DFT results

| Crystal | Symmetry | Theory | Result |
|---|---|---|---|
| C₇H₉N₃O | P2₁/c, No. 14 | r2SCAN+rVV10 | number of 2p electrons per nitrogen atom in filled states 3.8; occupied N 2p band centre relative to the VBM -5.86 eV |
| Ti₅Fe₃ | P4/mmm, No. 123 | r²SCAN | number of 3d electrons per titanium atom in filled states 3.0; band center ε_3d − EF of occupied Ti states -1.69 eV; number of 3d electrons per iron atom in filled states 7.0; band center ε_3d − EF of occupied Fe states -1.85 eV |
| Ba₂AlNpTe₅ | Cmc2₁, No. 36 | r2SCAN+rVV10 | number of 5p electrons per barium atom in filled states 6.0; occupied Ba 5p band centre relative to the VBM -13.30 eV; number of 3p electrons per aluminum atom in filled states 1.8; number of 6d electrons per neptunium atom in filled states 2.0; number of 5f electrons per neptunium atom in filled states 4.2; occupied Np 5f band centre relative to the VBM -0.44 eV |
| NiRh₄Zn₂Sn | P4/mmm, No. 123 | r²SCAN | number of 3d electrons per nickel atom in filled states 8.6; band center ε_3d − EF of occupied Ni states -2.43 eV; number of 4d electrons per rhodium atom in filled states 8.6; band center ε_4d − EF of occupied Rh states -2.54 eV; number of 3d electrons per zinc atom in filled states 10; band center ε_3d − EF of occupied Zn states -7.19 eV |
| La2Rh4GaGe3 | P-4m2 | r²SCAN | number of 4p electrons per germanium atom in filled states 2.7; band center ε_4p − EF of occupied Ge states -3.43 eV |
| Am₃SbO₃ | C2/m, No. 12 | r²SCAN | number of 5p electrons per antimony atom in filled states 3.4; band center ε_5p − EF of occupied Sb states -1.86 eV; number of 2p electrons per oxygen atom in filled states 4.7; band center ε_2p − EF of occupied O states -4.61 eV |
| CsScSn₂Cl₈ | P3̄, No. 147 | r2SCAN+rVV10 | number of 3p electrons per chlorine atom in filled states 5.5; occupied Cl 3p band centre relative to the VBM -2.21 eV |
| Pd₃AgAu₄ | C2/m, No. 12 | r²SCAN | number of 4d electrons per palladium atom in filled states 9.5; band center ε_4d − EF of occupied Pd states -1.99 eV; number of 4d electrons per silver atom in filled states 9.8; band center ε_4d − EF of occupied Ag states -4.16 eV; number of 5d electrons per gold atom in filled states 9.7; band center ε_5d − EF of occupied Au states -4.12 eV |
| Ba₃Gd(BO₃)₃ | R3̄, No. 148 | r²SCAN | number of 5p electrons per barium atom in filled states 5.9; occupied Ba 5p band centre relative to the VBM -10.62 eV; number of 5d electrons per gadolinium atom in filled states 1.2; occupied Gd 5d band centre relative to the VBM -3.26 eV; number of 4f electrons per gadolinium atom in filled states 7.1; occupied Gd 4f band centre relative to the VBM -2.42 eV |
| LaIrZn | Pnma, No. 62 | r²SCAN | number of 5d electrons per lanthanum atom in filled states 2.4; band center ε_5d − EF of occupied La states -2.75 eV; number of 4f electrons per lanthanum atom in filled states 0.2; band center ε_4f − EF of occupied La states -1.89 eV; number of 5d electrons per iridium atom in filled states 8.3; band center ε_5d − EF of occupied Ir states -2.30 eV |
| Sc₂Pd₂Al₃ | C2/m, No. 12 | r²SCAN | number of 3d electrons per scandium atom in filled states 1.7; band center ε_3d − EF of occupied Sc states -1.91 eV; number of 4d electrons per palladium atom in filled states 9.3; band center ε_4d − EF of occupied Pd states -4.09 eV; number of 3p electrons per aluminum atom in filled states 2.4; band center ε_3p − EF of occupied Al states -3.13 eV |
| Hf₄AlGeN₂ | P6̄m2, No. 187 | r²SCAN | number of 5d electrons per hafnium atom in filled states 2.8; band center ε_5d − EF of occupied Hf states -3.31 eV; number of 3p electrons per aluminum atom in filled states 2.2; band center ε_3p − EF of occupied Al states -2.83 eV; number of 4s electrons per germanium atom in filled states 1.4; band center ε_4s − EF of occupied Ge states -9.28 eV |
| Ag₂GaBO₄ | I4̄, No. 82 | r²SCAN | number of 4d electrons per silver atom in filled states 9.9; occupied Ag 4d band centre relative to the VBM -2.05 eV; number of 4s electrons per gallium atom in filled states 0.5; occupied Ga 4s band centre relative to the VBM -7.40 eV; number of 4p electrons per gallium atom in filled states 0.9; occupied Ga 4p band centre relative to the VBM -5.03 eV |
| Ag₈Ga₃ | C2/m, No. 12 | r²SCAN | number of 4d electrons per silver atom in filled states 9.8; band center ε_4d − EF of occupied Ag states -5.16 eV; number of 4s electrons per gallium atom in filled states 1.4; band center ε_4s − EF of occupied Ga states -6.63 eV; number of 4p electrons per gallium atom in filled states 2.6; band center ε_4p − EF of occupied Ga states -3.59 eV |
| C11H13BrN2O | P21 | r2SCAN+rVV10 | number of 2p electrons per carbon atom in filled states 2.8; occupied C 2p band centre relative to the VBM -4.84 eV; number of 1s electrons per hydrogen atom in filled states 0.7; occupied H 1s band centre relative to the VBM -5.80 eV; number of 2p electrons per oxygen atom in filled states 4.7; occupied O 2p band centre relative to the VBM -2.98 eV |
| Ba₄PbTi₃O₁₂ | Im3̄m, No. 229 | r²SCAN | number of 3d electrons per titanium atom in filled states 2.0; occupied Ti 3d band centre relative to the VBM -2.81 eV; number of 2p electrons per oxygen atom in filled states 5.1; occupied O 2p band centre relative to the VBM -1.92 eV |
| Ca2Pd4SnGe3 | P-4m2 | r²SCAN | number of 4d electrons per palladium atom in filled states 9.3; band center ε_4d − EF of occupied Pd states -3.60 eV; number of 5s electrons per tin atom in filled states 1.4; band center ε_5s − EF of occupied Sn states -7.66 eV; number of 5p electrons per tin atom in filled states 2.8; band center ε_5p − EF of occupied Sn states -3.32 eV |
| La₂NiPd₃Sn₄ | P4̄m2, No. 115 | r²SCAN | number of 5d electrons per lanthanum atom in filled states 2.1; band center ε_5d − EF of occupied La states -2.19 eV; number of 4f electrons per lanthanum atom in filled states 0.2; band center ε_4f − EF of occupied La states -1.66 eV; number of 3d electrons per nickel atom in filled states 8.9; band center ε_3d − EF of occupied Ni states -1.48 eV |
| Y₂Ag₂Zn₁₅ | R3̄m, No. 166 | r²SCAN | number of 4d electrons per yttrium atom in filled states 2.9; band center ε_4d − EF of occupied Y states -2.09 eV; number of 4d electrons per silver atom in filled states 9.8; band center ε_4d − EF of occupied Ag states -5.31 eV; number of 3d electrons per zinc atom in filled states 10; band center ε_3d − EF of occupied Zn states -7.72 eV |
| C3H8ON2 | P21212 | r2SCAN+rVV10 | number of 2p electrons per nitrogen atom in filled states 3.8; occupied N 2p band centre relative to the VBM -4.83 eV |
| Rb₂I₂Br₅ | P1, No. 1 | r2SCAN+rVV10 | number of 4p electrons per rubidium atom in filled states 6.0; occupied Rb 4p band centre relative to the VBM -9.85 eV; number of 5p electrons per iodine atom in filled states 4.7; occupied I 5p band centre relative to the VBM -2.23 eV; number of 4p electrons per bromine atom in filled states 5.4; occupied Br 4p band centre relative to the VBM -1.74 eV |
| InMo3Te3 | P63/m | r2SCAN+rVV10 | number of 5s electrons per indium atom in filled states 1.9; band center ε_5s − EF of occupied In states -4.26 eV; number of 5p electrons per indium atom in filled states 1.1; number of 4d electrons per molybdenum atom in filled states 5.2; band center ε_4d − EF of occupied Mo states -3.06 eV; number of 5s electrons per tellurium atom in filled states 1.7 |
| cubic antiperovskite Ba₃SnO | - | r2SCAN+rVV10 | number of 5p electrons per barium atom in filled states 5.9; band center ε_5p − EF of occupied Ba states -14.11 eV; number of 5s electrons per tin atom in filled states 1.7; band center ε_5s − EF of occupied Sn states -6.41 eV; number of 5p electrons per tin atom in filled states 4.3; band center ε_5p − EF of occupied Sn states -1.08 eV |
| Mn₄Pd₅Au | C2/m, No. 12 | r²SCAN | number of 3d electrons per manganese atom in filled states 5.4; band center ε_3d − EF of occupied Mn states -3.40 eV; number of 4d electrons per palladium atom in filled states 9.4; band center ε_4d − EF of occupied Pd states -3.04 eV; number of 5d electrons per gold atom in filled states 9.7; band center ε_5d − EF of occupied Au states -5.06 eV |